Formula  Symmetry  System  Functional  Result
NbTaTi2N4  I4/mmm  -  PBEsol  ΔHf -1.54 eV/atom
γ-TiAl  P4/mmm  -3% uniaxial strain along [001]  r²SCAN  average lateral strain 1.031 %
NiIr3  R-3m  -  LDA  net magnetization 0.00 μB per atom
IrAuSe2  R-3m  -  PBEsol  V/N 21.9 Å3/atom
AuInI2  C2/m  +1% uniaxial strain along [100]  PBEsol  V/N 37.7 Å3/atom
Ag5Zn  P4/mmm  -  HSE06  mean density of states in a window of roughly ±0.2 eV centred on EF 0.239 states/eV per atom
AuRaSeF  P4/nmm  -1.5% biaxial strain in the (110) plane  r²SCAN  strain-induced change in total energy 1.623 meV atom⁻¹; ⟨σ∥⟩ (tension positive) -0.744 GPa
Hf2PbSrS4O2  Imm2  -  AK13  mean high-frequency relative permittivity 6.091; mean long-wavelength refractive index 2.468
tetrarooseveltite (bismuth arsenate)  -  -  HSE06  computed direct band gap 4.587 eV
SnPbSSe  Cm  -  PBEsol  cell parameter a 14.28 Å; b-axis lattice constant 4.146 Å; lattice parameter c 8.565 Å; mass density 7.087 g/cm^3; average nearest-neighbor distance 2.706 Å; cell angle beta (conventional cell) 126.1 deg
RhRbS2  R-3m  -  r²SCAN  mass density 4.970 g/cm^3; average nearest-neighbor distance 2.622 Å; cell parameter a 3.707 Å; lattice parameter c 21.26 Å; mean distance d_avg of the 3 nearest atoms from the S site 2.422 Å
MnIrCoGe  F-43m  -  r²SCAN  cell parameter a 5.924 Å; mass density 12.10 g/cm^3; average nearest-neighbor distance 2.565 Å; shortest Co–neighbor distance in the first coordination shell 2.565 Å; maximum first-shell bond length around cobalt 2.565 Å